Crystal, Space group, System, Functional, Result, experiment
Hf₃Ru₃SiAs₂, P6̄2m, -, r2SCAN meta-GGA, crystallographic density D_x 11.85 g/cm^3; formation energy with respect to competing phases -37 meV atom⁻¹; atomization energy per atom 6.33 eV per atom; electronic density of states at the Fermi level N(E_F) 0.51 per eV per atom, -
Zn₈InTi₇F₄₈, R3̄, -, r²SCAN0, crystallographic density D_x 3.71 g/cm^3; formation energy with respect to competing phases 37 meV atom⁻¹, -
Sc₃Ge₄, Cmcm, -, r2SCAN meta-GGA, crystallographic density D_x 5.32 g/cm^3; formation energy with respect to competing phases 26 meV atom⁻¹; atomization energy per atom 4.68 eV per atom; electronic density of states at the Fermi level N(E_F) 0.30 per eV per atom, -
α-quartz-type FePO₄, -, -, r²SCAN+U, crystallographic density D_x 3.01 g/cm^3; formation energy with respect to competing phases 16 meV atom⁻¹, "density 3.05 g/cm³ (α, 298 K, average of five determinations, crystal structure)"
Sc₆WO₁₂, R3̄, -, r2SCAN meta-GGA, crystallographic density D_x 4.98 g/cm^3; formation energy with respect to competing phases -10 meV atom⁻¹; atomization energy per atom 7.05 eV per atom, -
Nb₂Te₃, C2/m, -, r2SCAN meta-GGA, crystallographic density D_x 6.96 g/cm^3; formation energy with respect to competing phases 28 meV atom⁻¹; atomization energy per atom 4.46 eV per atom; electronic density of states at the Fermi level N(E_F) 0.41 per eV per atom, -
B2 ScCu, -, -, r²SCAN+rVV10, crystallographic density D_x 5.37 g/cm^3; atomization energy per atom 4.43 eV per atom; electronic density of states at the Fermi level N(E_F) 0.61 per eV per atom, -
RhAl₃₁Sb₈As₂₄, R3m, -, r²SCAN+rVV10, crystallographic density D_x 3.98 g/cm^3; formation energy with respect to competing phases 85 meV atom⁻¹; atomization energy per atom 3.85 eV per atom, -
V20Si4C7As, Cmm2, -, r2SCAN meta-GGA, crystallographic density D_x 6.09 g/cm^3; formation energy with respect to competing phases 77 meV atom⁻¹; atomization energy per atom 5.81 eV per atom; electronic density of states at the Fermi level N(E_F) 0.41 per eV per atom, -
RhW₂₃N₄₈, C222, -, r2SCAN meta-GGA, crystallographic density D_x 5.58 g/cm^3; formation energy with respect to competing phases 245 meV atom⁻¹; atomization energy per atom 6.02 eV per atom; electronic density of states at the Fermi level N(E_F) 0.12 per eV per atom, -
Cd₂Sb₂O₇, Fd3̄m, -, r²SCAN+rVV10, crystallographic density D_x 7.12 g/cm^3; formation energy with respect to competing phases -57 meV atom⁻¹; atomization energy per atom 4.17 eV per atom, -
ZrSI, Cmcm, -, r²SCAN+rVV10, crystallographic density D_x 4.60 g/cm^3; formation energy with respect to competing phases 21 meV atom⁻¹; atomization energy per atom 5.03 eV per atom; electronic density of states at the Fermi level N(E_F) 0.34 per eV per atom, -
MnCo8, I4/mmm, -, r2SCAN meta-GGA, crystallographic density D_x 8.71 g/cm^3; formation energy with respect to competing phases 44 meV atom⁻¹; atomization energy per atom 4.57 eV per atom; electronic density of states at the Fermi level N(E_F) 0.59 per eV per atom, -
CrTi₃Te₈, C2/m, -, r²SCAN+rVV10, crystallographic density D_x 6.21 g/cm^3; formation energy with respect to competing phases 3 meV atom⁻¹; atomization energy per atom 3.93 eV per atom; electronic density of states at the Fermi level N(E_F) 0.26 per eV per atom, -
Cu₅Au₆, I4/mmm, -, r2SCAN meta-GGA, crystallographic density D_x 15.27 g/cm^3; formation energy with respect to competing phases 0 meV atom⁻¹; atomization energy per atom 3.69 eV per atom; electronic density of states at the Fermi level N(E_F) 0.28 per eV per atom, -
Sc7NbV8O32, C2, -, r2SCAN meta-GGA, crystallographic density D_x 4.44 g/cm^3; formation energy with respect to competing phases 43 meV atom⁻¹; atomization energy per atom 6.45 eV per atom, -
ScFeSi, Pnma, no spin, r²SCAN+rVV10, crystallographic density D_x 4.96 g/cm^3; atomization energy per atom 5.18 eV per atom; electronic density of states at the Fermi level N(E_F) 1.113 per eV per atom, -
Cu₃PS₄, Pmn2₁, -, r2SCAN meta-GGA, crystallographic density D_x 4.24 g/cm^3; formation energy with respect to competing phases -64 meV atom⁻¹; atomization energy per atom 3.73 eV per atom, -
Ba₂SiTe₄, P2₁/m, -, r²SCAN+rVV10, crystallographic density D_x 5.20 g/cm^3; formation energy with respect to competing phases 3 meV atom⁻¹; atomization energy per atom 4.04 eV per atom, density 5.22 g/cm³ (monoclinic)
Ba₇Cu₂₄MgO₃₂, Cm, -, r²SCAN+U, crystallographic density D_x 5.42 g/cm^3; formation energy with respect to competing phases 48 meV atom⁻¹, -
NaTiO(BO₃), Pnma, -, r2SCAN meta-GGA, crystallographic density D_x 3.19 g/cm^3; formation energy with respect to competing phases 87 meV atom⁻¹; atomization energy per atom 6.06 eV per atom, -
Hf₆Co₇Ga₁₆, Fm3̄m, -, r2SCAN meta-GGA, crystallographic density D_x 10.19 g/cm^3; formation energy with respect to competing phases 60 meV atom⁻¹; atomization energy per atom 4.39 eV per atom; electronic density of states at the Fermi level N(E_F) 0.60 per eV per atom, -
Bi₂NiO₆, P321, -, r²SCAN+rVV10, crystallographic density D_x 8.45 g/cm^3; formation energy with respect to competing phases 33 meV atom⁻¹; atomization energy per atom 4.08 eV per atom, -
HfCuAl, Amm2, -, r2SCAN meta-GGA, crystallographic density D_x 9.41 g/cm^3; formation energy with respect to competing phases 58 meV atom⁻¹; atomization energy per atom 5.00 eV per atom; electronic density of states at the Fermi level N(E_F) 0.55 per eV per atom, -